Relaxed structures from a DFT study of these cases:
- a 2-atom Co cluster on α-cristobalite SiO2(101) with 2.4 OSiMe3 and 2.4 OH per nm²
- a single Co adatom on α-cristobalite SiO2(101) with 2.4 OSiMe3 and 2.4 OH per nm²
- a 3-atom Co cluster on α-cristobalite SiO2(101) with 2.4 OSiMe3 and 2.4 OH per nm²
- a 4-atom Co cluster on α-cristobalite SiO2(101) with 2.4 OSiMe3 and 2.4 OH per nm²
- a 5-atom Co cluster on α-cristobalite SiO2(101) with 2.4 OSiMe3 and 2.4 OH per nm²
- a 6-atom Co cluster on α-cristobalite SiO2(101) with 2.4 OSiMe3 and 2.4 OH per nm²

They can include metastable forms and reference structures, such as a clean host or a free molecule. Learned potentials proposed many of the starting structures, and made any amorphous part.

A slab (C12Co4H48O64Si36, net moment 8 μB), relaxed in PBEsol with the first 40 atoms held:
164
Lattice="12.8567 0 0 -2.0524 12.6918 0 0 0 30.6" pbc="T T F"
H 7.08 2.814 2
H 3.353 5.987 2
H -0.375 9.16 2
H 8.755 12.333 2
H 1.73 0.184 2.474
H 10.859 3.357 2.474
H 7.132 6.53 2.474
H 3.405 9.703 2.474
O 5.86 1.102 3.332
O 2.133 4.275 3.332
O 11.262 7.448 3.332
O 7.535 10.621 3.332
Si 6.589 2.542 3.355
Si 2.862 5.715 3.355
Si -0.866 8.888 3.355
Si 8.264 12.061 3.355
Si 2.254 0.294 3.843
O 9.266 0.518 3.774
Si 11.383 3.467 3.843
O 5.539 3.691 3.774
Si 7.656 6.64 3.843
O 1.812 6.864 3.774
Si 3.929 9.813 3.843
O 10.942 10.037 3.774
O 0 2.816 3.898
O 9.129 5.989 3.898
O 5.402 9.162 3.898
O 1.675 12.335 3.898
Si 5.232 0.017 4.345
O 2.383 1.84 4.29
Si 1.505 3.19 4.345
O 11.512 5.013 4.29
Si 10.634 6.363 4.345
O 7.785 8.186 4.29
Si 6.907 9.536 4.345
O 4.058 11.358 4.29
O 7.806 2.577 4.414
O 4.078 5.75 4.414
O 0.351 8.923 4.414
O 9.48 12.096 4.414
Si 9.106 1.714 4.849
Si 1.651 8.07 4.846
O 10.408 2.678 4.886
Si 5.385 4.891 4.867
O 6.688 5.851 4.881
O 2.963 9.019 4.882
Si 10.78 11.234 4.858
O -0.771 12.194 4.881
O 5.262 0.662 5.842
O 1.493 3.837 5.847
O 6.975 10.174 5.839
O 10.639 6.935 5.867
O 8.892 1.056 6.312
O 1.412 7.503 6.339
O 10.587 10.606 6.339
O 5.257 4.307 6.38
O 2.055 11.486 7.241
Si 4.804 0.255 7.346
O 0.332 2.025 7.304
O 5.951 8.266 7.297
Si 6.537 9.775 7.346
Si 1.05 3.475 7.373
Si 10.266 6.672 7.421
O 9.58 5.21 7.593
O 3.673 6.989 7.59
O 11.091 0.476 7.732
Si 9.603 1.111 7.767
Si 2.181 7.591 7.76
O -0.099 10.051 7.792
Si -1.575 10.724 7.804
O 3.72 1.303 7.939
Si 5.861 4.387 7.89
O 9.195 7.778 7.915
O 5.376 10.784 7.863
O 7.38 3.814 7.978
O 0.008 4.547 8.01
O 9.758 2.662 8.218
O -1.384 12.278 8.231
Si 12.564 0.895 8.289
O 2.356 3.502 8.331
O 11.592 6.797 8.339
Si 5.104 7.301 8.289
O 2.294 9.109 8.338
Si 1.387 10.457 8.308
O 6.075 0.277 8.35
Si 8.916 4.015 8.442
O 7.769 9.912 8.383
O 5.907 5.905 8.463
O 8.677 0.287 8.803
O 1.359 6.698 8.817
Si 3.575 2.604 8.901
O 4.943 3.481 8.865
Si -0.046 5.892 8.927
Si 9.025 9.038 8.93
O 10.357 9.963 8.89
Si 5.279 12.072 8.851
O 12.581 1.378 9.835
O 4.936 7.935 9.779
H 4.609 8.85 9.84
O 1.408 11.068 9.819
H 0.861 11.857 9.979
O 9.08 4.208 10.085
H 11.907 2.047 10.256
O 3.274 2.147 10.422
O 8.77 8.533 10.428
O 5.063 11.543 10.364
O -0.267 5.633 10.507
H 0.163 8.76 10.478
H 8.688 4.966 10.565
H 5.589 1.512 10.936
H 7.343 1.877 11.039
H 11.329 8.474 10.95
Co 10.269 2.95 11.323
H 2.452 6.954 11.342
C -0.485 8.402 11.293
C 6.494 1.386 11.548
H 0.937 3.955 11.521
H 4.103 4.988 11.49
H 7.493 6.007 11.552
H 6.386 9.866 11.736
Si 0.019 6.685 11.8
Si 4.897 12.304 11.847
H 7.31 12.435 11.788
Co 12.275 0.45 11.853
H 5.803 8.194 11.875
Si 3.124 2.75 11.975
H 5.35 3.826 12.008
Si 8.276 8.289 11.995
H 9.248 5.972 12.053
H -0.354 9.108 12.13
H 0.883 2.195 12.208
C 4.318 4.165 12.189
C 8.26 6.431 12.229
C 1.833 6.736 12.227
C 1.346 3.263 12.278
C 6.545 8.91 12.258
H 2.73 11.196 12.281
Co 10.317 1.049 12.438
Co 12.068 2.629 12.419
H 6.353 1.909 12.507
H 2.192 5.8 12.679
C 6.58 12.4 12.682
C 3.692 11.273 12.813
H 9.499 10.242 12.895
H 4.098 10.255 12.929
H 2.613 0.594 13.04
H 1.997 7.547 12.958
H 4.38 0.863 13.058
H 11.764 4.923 13.15
H 10.455 8.76 13.137
C 3.405 1.354 13.17
H 4.264 4.571 13.212
C -0.954 6.022 13.249
C 9.434 9.167 13.155
H 8.604 0.656 13.286
H 1.278 3.682 13.299
H 7.961 6.146 13.25
H 10.893 6.453 13.324
H 6.367 9.067 13.334
H 6.865 11.552 13.32
H 3.509 11.682 13.819
H 3.324 1.73 14.204
H -0.434 6.228 14.196
H 9.055 9.094 14.188

A slab (C12Co4H48O64Si36, net moment 8 μB), relaxed in rev-vdW-DF2 with the first 40 atoms held:
164
Lattice="12.8567 0 0 -2.0524 12.6918 0 0 0 30.6" pbc="T T F"
H 7.08 2.814 2
H 3.353 5.987 2
H -0.375 9.16 2
H 8.755 12.333 2
H 1.73 0.184 2.474
H 10.859 3.357 2.474
H 7.132 6.53 2.474
H 3.405 9.703 2.474
O 5.86 1.102 3.332
O 2.133 4.275 3.332
O 11.262 7.448 3.332
O 7.535 10.621 3.332
Si 6.589 2.542 3.355
Si 2.862 5.715 3.355
Si -0.866 8.888 3.355
Si 8.264 12.061 3.355
Si 2.254 0.294 3.843
O 9.266 0.518 3.774
Si 11.383 3.467 3.843
O 5.539 3.691 3.774
Si 7.656 6.64 3.843
O 1.812 6.864 3.774
Si 3.929 9.813 3.843
O 10.942 10.037 3.774
O 0 2.816 3.898
O 9.129 5.989 3.898
O 5.402 9.162 3.898
O 1.675 12.335 3.898
Si 5.232 0.017 4.345
O 2.383 1.84 4.29
Si 1.505 3.19 4.345
O 11.512 5.013 4.29
Si 10.634 6.363 4.345
O 7.785 8.186 4.29
Si 6.907 9.536 4.345
O 4.058 11.358 4.29
O 7.806 2.577 4.414
O 4.078 5.75 4.414
O 0.351 8.923 4.414
O 9.48 12.096 4.414
Si 9.105 1.711 4.857
O 10.41 2.678 4.895
Si 5.382 4.889 4.869
O 6.69 5.849 4.892
Si 1.649 8.068 4.851
O 2.965 9.018 4.891
Si 10.778 11.23 4.867
O -0.768 12.192 4.891
O 5.252 0.667 5.843
O 1.493 3.852 5.849
O 6.981 10.179 5.841
O 10.644 6.965 5.86
O 8.893 1.038 6.317
O 1.403 7.483 6.339
O 10.577 10.594 6.348
O 5.224 4.285 6.372
O 2.036 11.467 7.231
Si 4.775 0.247 7.339
O 0.337 1.997 7.254
O 5.912 8.258 7.265
Si 6.505 9.769 7.336
Si 1.032 3.463 7.367
Si 10.233 6.665 7.402
O 9.543 5.191 7.495
O 3.659 6.936 7.611
O 11.091 0.457 7.77
Si 9.599 1.095 7.78
Si 2.169 7.558 7.766
O -0.117 10.017 7.821
Si -1.595 10.699 7.824
O 5.336 10.788 7.828
O 3.674 1.29 7.924
O 7.366 3.751 7.928
Si 5.854 4.353 7.873
O 9.149 7.758 7.91
O -0.035 4.511 8.022
O 9.762 2.653 8.221
Si 12.579 0.891 8.283
Si 5.107 7.269 8.275
O 2.293 9.083 8.34
Si 1.382 10.434 8.31
O -1.387 12.255 8.254
O 6.043 0.284 8.353
O 2.325 3.496 8.352
Si 8.901 4.008 8.386
O 5.936 5.881 8.436
O 11.54 6.764 8.355
O 7.715 9.895 8.407
O 8.654 0.274 8.808
O 1.324 6.669 8.811
Si 5.246 12.062 8.839
Si 3.553 2.588 8.899
O 4.927 3.462 8.856
Si -0.086 5.866 8.936
Si 8.976 9.012 8.943
O 10.313 9.941 8.899
O -0.207 1.446 9.809
O 4.962 7.9 9.772
O 1.42 11.065 9.819
H 4.579 8.792 9.859
O 9.051 4.277 10.019
H 0.856 11.839 9.995
H 11.96 2.082 10.208
O 5.021 11.517 10.348
O 3.287 2.125 10.431
O 8.709 8.478 10.434
H -0.013 8.772 10.362
H 8.607 5.03 10.453
O -0.287 5.639 10.529
H 7.386 1.82 10.828
H 5.62 1.568 10.871
H 11.202 8.44 10.941
H 4.071 5.087 11.243
C -0.597 8.429 11.228
Co 10.224 2.97 11.33
H 2.421 7.057 11.267
C 6.551 1.423 11.43
H 0.971 3.963 11.471
H 7.316 5.971 11.574
H 6.252 9.788 11.601
H 5.383 4.005 11.759
Si -0.007 6.749 11.78
Si 4.849 12.324 11.812
H 7.27 12.374 11.839
Co 12.31 0.411 11.905
Si 3.193 2.851 11.942
C 4.354 4.321 11.98
H 5.691 8.156 12.009
Si 8.17 8.249 11.997
H -0.454 9.174 12.026
H 9.039 5.878 12.138
C 1.82 6.889 12.173
C 6.444 8.919 12.245
H 2.592 11.388 12.232
H 0.93 2.295 12.279
C 1.407 3.332 12.259
C 8.074 6.393 12.26
Co 10.334 1.045 12.445
H 6.518 2.023 12.352
Co 12.006 2.659 12.468
H 2.219 6.01 12.694
C 6.514 12.346 12.692
H 1.964 7.761 12.834
C 3.556 11.375 12.762
H 9.478 10.15 12.907
H 3.875 10.325 12.853
H 4.347 4.795 12.975
H 2.949 0.691 13.121
H 10.847 6.103 13.14
H 1.338 3.817 13.247
H 10.333 8.621 13.213
C 9.341 9.089 13.182
H 8.579 0.577 13.323
H 4.622 1.281 13.298
C 3.573 1.588 13.262
C -0.924 6.142 13.293
H 7.724 6.161 13.279
H 6.313 9.225 13.295
H 6.757 11.481 13.32
H -0.607 5.129 13.588
H 3.408 11.774 13.776
H -0.724 6.815 14.144
H 3.311 2.013 14.245
H 8.921 9.059 14.201

A slab (C12Co4H48O64Si36, net moment 6 μB), relaxed in PBEsol with the first 40 atoms held:
164
Lattice="12.8567 0 0 -2.0524 12.6918 0 0 0 30.6" pbc="T T F"
H 7.08 2.814 2
H 3.353 5.987 2
H -0.375 9.16 2
H 8.755 12.333 2
H 1.73 0.184 2.474
H 10.859 3.357 2.474
H 7.132 6.53 2.474
H 3.405 9.703 2.474
O 5.86 1.102 3.332
O 2.133 4.275 3.332
O 11.262 7.448 3.332
O 7.535 10.621 3.332
Si 6.589 2.542 3.355
Si 2.862 5.715 3.355
Si -0.866 8.888 3.355
Si 8.264 12.061 3.355
Si 2.254 0.294 3.843
O 9.266 0.518 3.774
Si 11.383 3.467 3.843
O 5.539 3.691 3.774
Si 7.656 6.64 3.843
O 1.812 6.864 3.774
Si 3.929 9.813 3.843
O 10.942 10.037 3.774
O 0 2.816 3.898
O 9.129 5.989 3.898
O 5.402 9.162 3.898
O 1.675 12.335 3.898
Si 5.232 0.017 4.345
O 2.383 1.84 4.29
Si 1.505 3.19 4.345
O 11.512 5.013 4.29
Si 10.634 6.363 4.345
O 7.785 8.186 4.29
Si 6.907 9.536 4.345
O 4.058 11.358 4.29
O 7.806 2.577 4.414
O 4.078 5.75 4.414
O 0.351 8.923 4.414
O 9.48 12.096 4.414
Si 9.099 1.716 4.84
Si 1.649 8.072 4.843
O 10.417 2.658 4.88
Si 5.385 4.887 4.871
O 6.682 5.857 4.881
O 2.965 9.014 4.884
Si 10.781 11.237 4.866
O -0.766 12.194 4.881
O 5.316 0.639 5.845
O 1.536 3.824 5.853
O 10.683 6.956 5.861
O 6.926 10.145 5.86
O 8.8 1.028 6.268
O 1.377 7.519 6.339
O 5.25 4.291 6.38
O 10.6 10.68 6.381
O 0.353 1.965 7.245
O 2.122 11.418 7.225
Si 4.841 0.202 7.327
Si 1.058 3.419 7.349
O 9.543 5.181 7.44
Si 10.239 6.625 7.396
O 5.923 8.25 7.369
Si 6.523 9.759 7.383
O 11.014 0.494 7.604
O 3.621 6.989 7.58
Si 9.535 1.181 7.696
O 3.7 1.236 7.836
Si 2.125 7.575 7.768
Si 5.861 4.308 7.893
O 9.226 7.795 7.881
O -0.113 10.173 7.868
Si -1.611 10.785 7.872
O 7.365 3.76 8.031
O -0.007 4.475 7.966
O 5.387 10.77 7.968
O 9.708 2.742 8.055
Si 12.432 0.939 8.225
Si 5.042 7.265 8.307
Si 1.407 10.477 8.343
O 6.053 0.243 8.403
O 2.302 3.394 8.389
O 11.543 6.707 8.388
O 2.211 9.068 8.411
O 7.78 9.894 8.389
O -1.529 12.328 8.406
O 5.814 5.846 8.488
Si 8.856 4.259 8.652
O 8.674 0.344 8.782
O 4.894 3.408 8.844
O 1.31 6.64 8.798
Si 3.565 2.489 8.855
Si -0.076 5.803 8.891
Si 9.032 9.009 8.93
O 10.353 9.955 8.929
Si 5.307 12.102 8.9
H 7.306 5.834 9.47
O 12.037 1.665 9.655
O 8.233 5.553 9.652
Co 10.358 3.09 9.85
O 4.843 7.853 9.815
O 1.498 11.134 9.833
H 4.519 8.767 9.887
H 1.243 12.07 9.927
O 3.288 1.87 10.331
H -0.175 1.985 10.314
O 8.762 8.525 10.436
O -0.129 5.458 10.5
H -0.115 8.556 10.517
O 5.199 11.701 10.471
H 7.151 2.206 10.788
H 5.529 1.48 11.021
H 11.134 8.105 11.118
Co 9.139 4.663 11.165
H 9.598 0.915 11.269
H 0.795 3.384 11.319
H 2.441 7.035 11.307
C -0.658 8.149 11.387
C 6.524 1.602 11.47
Co 11.265 4.419 11.54
H 3.748 4.696 11.548
Si 0.063 6.504 11.842
H 5.87 8.076 11.8
H 6.295 9.8 11.807
Si 5.313 12.684 11.823
Si 3.002 2.358 11.908
Co 9.783 2.68 11.88
H 0.598 1.739 12.048
Si 8.32 8.383 12.023
C 1.173 2.681 12.085
H 5.08 3.685 12.134
H 9.589 6.228 12.147
C 9.137 0.493 12.221
H 7.755 5.964 12.194
C 1.873 6.734 12.202
H -0.522 8.87 12.209
C 4.006 3.888 12.25
C 6.533 8.824 12.258
H 6.434 2.178 12.406
C 8.593 6.605 12.546
H 2.332 5.828 12.619
H 7.762 12.401 12.591
H 2.885 0.027 12.74
H 9.325 10.562 12.658
C 3.425 0.941 13.038
H 9.056 1.265 13.04
H 1.979 7.535 12.953
H 3.552 11.38 12.98
H 4.5 0.712 13.057
H 0.938 3.132 13.063
H 10.415 9.235 13.11
C 9.36 9.537 13.063
H 11.411 4.67 13.204
C 4.562 11.733 13.238
H 3.835 4.26 13.274
C -0.748 5.622 13.284
H 6.311 8.872 13.337
H 5.17 10.853 13.495
H 8.643 6.496 13.641
H 11.456 6.327 13.825
H 0.032 5.28 13.988
H 3.112 1.188 14.066
H 8.965 9.567 14.092
H 4.487 12.37 14.135

A slab (C12Co4H48O64Si36, net moment 6 μB), relaxed in rev-vdW-DF2 with the first 40 atoms held:
164
Lattice="12.8567 0 0 -2.0524 12.6918 0 0 0 30.6" pbc="T T F"
H 7.08 2.814 2
H 3.353 5.987 2
H -0.375 9.16 2
H 8.755 12.333 2
H 1.73 0.184 2.474
H 10.859 3.357 2.474
H 7.132 6.53 2.474
H 3.405 9.703 2.474
O 5.86 1.102 3.332
O 2.133 4.275 3.332
O 11.262 7.448 3.332
O 7.535 10.621 3.332
Si 6.589 2.542 3.355
Si 2.862 5.715 3.355
Si -0.866 8.888 3.355
Si 8.264 12.061 3.355
Si 2.254 0.294 3.843
O 9.266 0.518 3.774
Si 11.383 3.467 3.843
O 5.539 3.691 3.774
Si 7.656 6.64 3.843
O 1.812 6.864 3.774
Si 3.929 9.813 3.843
O 10.942 10.037 3.774
O 0 2.816 3.898
O 9.129 5.989 3.898
O 5.402 9.162 3.898
O 1.675 12.335 3.898
Si 5.232 0.017 4.345
O 2.383 1.84 4.29
Si 1.505 3.19 4.345
O 11.512 5.013 4.29
Si 10.634 6.363 4.345
O 7.785 8.186 4.29
Si 6.907 9.536 4.345
O 4.058 11.358 4.29
O 7.806 2.577 4.414
O 4.078 5.75 4.414
O 0.351 8.923 4.414
O 9.48 12.096 4.414
Si 1.647 8.068 4.849
Si 9.099 1.715 4.853
O 10.42 2.66 4.893
Si 5.383 4.884 4.875
O 6.685 5.853 4.892
O 2.966 9.013 4.893
Si 10.778 11.232 4.867
O -0.768 12.195 4.893
O 5.298 0.661 5.84
O 1.498 3.832 5.862
O 10.671 6.94 5.869
O 6.971 10.158 5.851
O 8.812 1.048 6.3
O 1.367 7.502 6.342
O 5.226 4.266 6.374
O 10.582 10.629 6.364
O 2.063 11.427 7.177
Si 4.801 0.204 7.311
O 0.335 1.991 7.304
O 5.948 8.203 7.288
Si 6.518 9.729 7.348
Si 1.046 3.451 7.378
Si 10.239 6.608 7.41
O 9.646 5.111 7.506
O 3.633 6.976 7.556
O 11.013 0.475 7.662
Si 9.514 1.133 7.755
O 3.657 1.229 7.845
Si 2.145 7.577 7.759
Si -1.614 10.723 7.849
Si 5.866 4.289 7.878
O 9.187 7.762 7.868
O -0.121 10.084 7.851
O 5.331 10.725 7.855
O 7.384 3.765 7.968
O -0.004 4.5 8.052
Si 12.462 0.889 8.241
O 9.683 2.667 8.241
Si 5.064 7.255 8.27
Si 1.394 10.462 8.307
O -1.478 12.283 8.332
O 6.021 0.215 8.382
O 2.327 3.437 8.382
O 11.554 6.77 8.385
O 2.25 9.081 8.378
O 7.73 9.861 8.415
O 5.791 5.818 8.485
Si 8.864 4.19 8.666
O 8.639 0.242 8.791
O 4.933 3.359 8.841
O 1.335 6.662 8.818
Si 3.565 2.495 8.858
Si -0.078 5.869 8.927
Si 9 8.974 8.933
O 10.32 9.934 8.915
Si 5.25 12.013 8.854
O 8.238 5.634 9.624
H 7.276 5.819 9.583
O 12.152 1.506 9.749
O 4.897 7.89 9.765
H 4.645 8.827 9.846
O 1.473 11.139 9.797
H 1.167 12.058 9.897
Co 10.47 2.8 10.115
H 0.011 1.8 10.338
H -0.034 8.799 10.287
O 3.272 1.912 10.351
O 8.763 8.473 10.439
O 5.075 11.475 10.371
O -0.184 5.668 10.576
H 7.329 1.866 10.94
Co 9.063 4.475 10.874
H 5.603 1.413 10.963
H 11.276 8.393 11.047
H 2.613 7.221 11.084
H 0.94 3.649 11.225
C -0.499 8.463 11.223
H 3.993 4.827 11.298
C 6.545 1.346 11.521
Co 11.319 4.425 11.473
H 6.201 9.648 11.614
Si 0.225 6.846 11.777
Si 5.013 12.279 11.848
Si 3.101 2.576 11.889
H 5.291 3.759 11.863
H 9.435 0.276 11.967
C 4.245 4.049 12.036
C 2.068 6.991 12.009
H 5.936 7.939 11.998
H -0.314 9.245 11.976
C 1.305 3.059 12.081
Si 8.356 8.472 12.05
H 0.663 2.169 12.203
Co 9.891 2.946 12.257
C 6.534 8.824 12.257
H 9.451 10.703 12.35
H 2.496 6.081 12.448
H 9.629 6.335 12.379
H 2.831 11.226 12.356
H 6.44 1.901 12.466
H 7.87 6.081 12.502
C 6.711 12.388 12.629
H 2.252 7.816 12.719
C 8.688 6.776 12.761
H 7.184 11.423 12.842
H 2.844 0.341 12.924
C 9.402 9.765 12.924
C 3.804 11.28 12.869
H 1.147 3.666 12.987
H 4.178 4.501 13.039
H 4.174 10.251 12.991
H 10.431 9.413 13.076
H 4.48 0.961 13.239
C 3.427 1.246 13.158
H 11.672 5.274 13.266
H 6.322 9.089 13.305
C -0.538 6.186 13.367
H 8.68 0.246 13.584
H 11.68 6.949 13.839
H 8.755 6.801 13.861
H 8.979 9.996 13.914
H 3.647 11.704 13.873
H 3.094 1.604 14.146
H 0.253 5.914 14.084

A slab (C12Co5H48O64Si36, net moment 11 μB), relaxed in r2SCAN+rVV10 with the first 40 atoms held:
165
Lattice="12.8567 0 0 -2.0524 12.6918 0 0 0 30.6" pbc="T T F"
H 7.08 2.814 2
H 3.353 5.987 2
H -0.375 9.16 2
H 8.755 12.333 2
H 1.73 0.184 2.474
H 10.859 3.357 2.474
H 7.132 6.53 2.474
H 3.405 9.703 2.474
O 5.86 1.102 3.332
O 2.133 4.275 3.332
O 11.262 7.448 3.332
O 7.535 10.621 3.332
Si 6.589 2.542 3.355
Si 2.862 5.715 3.355
Si -0.866 8.888 3.355
Si 8.264 12.061 3.355
Si 2.254 0.294 3.843
O 9.266 0.518 3.774
Si 11.383 3.467 3.843
O 5.539 3.691 3.774
Si 7.656 6.64 3.843
O 1.812 6.864 3.774
Si 3.929 9.813 3.843
O 10.942 10.037 3.774
O 0 2.816 3.898
O 9.129 5.989 3.898
O 5.402 9.162 3.898
O 1.675 12.335 3.898
Si 5.232 0.017 4.345
O 2.383 1.84 4.29
Si 1.505 3.19 4.345
O 11.512 5.013 4.29
Si 10.634 6.363 4.345
O 7.785 8.186 4.29
Si 6.907 9.536 4.345
O 4.058 11.358 4.29
O 7.806 2.577 4.414
O 4.078 5.75 4.414
O 0.351 8.923 4.414
O 9.48 12.096 4.414
Si 9.105 1.727 4.829
Si 5.376 4.892 4.848
Si 1.649 8.064 4.841
O 10.412 2.672 4.863
O 6.681 5.843 4.863
O 2.95 9.021 4.867
Si 10.778 11.237 4.852
O -0.772 12.187 4.864
O 5.284 0.625 5.841
O 1.566 3.809 5.839
O 10.665 7.002 5.827
O 6.895 10.146 5.853
O 8.88 1.141 6.304
O 5.174 4.29 6.33
O 1.444 7.449 6.318
O 10.58 10.658 6.348
O 0.451 1.911 7.24
O 9.485 5.128 7.206
Si 4.805 0.249 7.33
Si 1.091 3.391 7.323
Si 10.173 6.588 7.306
O 5.765 8.284 7.289
O 2.039 11.482 7.281
Si 6.431 9.752 7.357
O 11.068 0.608 7.686
Si 9.58 1.219 7.748
O 3.71 1.319 7.83
O 7.315 3.742 7.801
O -0.037 4.428 7.836
Si 5.824 4.363 7.808
O 3.58 6.895 7.812
Si 2.092 7.499 7.794
O 9.095 7.654 7.85
Si -1.673 10.716 7.846
O -0.165 10.125 7.856
O 5.361 10.812 7.953
Si 12.535 0.937 8.279
O 9.685 2.738 8.302
Si 8.82 4.103 8.271
O 5.934 5.886 8.335
O 11.433 6.597 8.311
Si 5.068 7.261 8.341
O 2.169 9.037 8.308
Si 1.356 10.418 8.27
O 6.036 0.271 8.366
O 2.315 3.454 8.373
O 7.697 9.8 8.358
O -1.574 12.231 8.405
O 8.674 0.336 8.724
O 4.906 3.492 8.807
Si -0.171 5.712 8.808
O 1.165 6.626 8.778
O 10.276 9.82 8.826
Si 3.583 2.567 8.854
Si 8.94 8.905 8.865
Si 5.283 12.138 8.877
O 12.487 1.586 9.761
O 8.89 4.719 9.771
O 5.123 7.898 9.808
O 1.481 10.962 9.835
H 12.135 2.475 9.871
H 8.299 5.446 9.99
H 1.146 11.836 10.075
O 3.371 1.981 10.334
H 7.497 2.345 10.318
O -0.398 5.202 10.318
H 4.368 8.122 10.421
O 8.698 8.362 10.351
O 5.179 11.876 10.465
H -0.193 8.225 10.575
H 10.943 7.958 10.88
H 5.959 1.866 11.024
H 9.952 1.3 11.112
H 6.581 6.273 11.065
H 8.059 12.247 11.147
C 7.03 1.933 11.215
H 3.678 4.912 11.211
C -0.918 7.845 11.303
H 5.971 9.523 11.254
Co 2.393 9.812 11.288
H 0.851 3.377 11.536
Si 7.76 0.272 11.636
C 9.629 0.402 11.641
H 1.895 6.418 11.578
Si -0.482 6.094 11.725
H 5.116 4.07 11.772
Si 7.975 8.179 11.828
Si 3.17 2.568 11.887
C 7.196 6.495 11.941
H 7.194 2.651 12.024
C 4.05 4.211 11.964
H 0.88 1.705 12.084
H 7.93 5.699 12.093
C 6.693 9.505 12.084
C 1.345 2.683 12.218
H -0.833 8.486 12.183
H 7.144 10.491 12.185
H 10.214 5.117 12.357
C 1.241 6.184 12.451
Co 2.738 7.883 12.513
Co 4.319 9.45 12.562
H 10.017 0.459 12.662
C 11.197 5.181 12.829
H 6.515 6.478 12.798
H 3.604 0.321 12.851
H 3.95 4.693 12.94
H 1.617 5.279 12.92
H 11.556 4.16 12.981
C 3.913 1.349 13.072
H 5.002 1.375 13.066
H 6.221 9.24 13.057
H 9.754 9.364 13.08
H 1.157 3.009 13.245
H 1.205 7.005 13.215
H 9.962 7.618 13.229
C 9.223 8.416 13.184
H 4.075 11.966 13.228
C 5.096 12.362 13.287
Co 2.094 9.906 13.581
H 5.733 11.587 13.718
H 11.087 5.648 13.809
H 7.133 0.496 14.005
H 3.583 1.57 14.09
H 8.696 8.433 14.143
Co 3.618 8.511 14.578
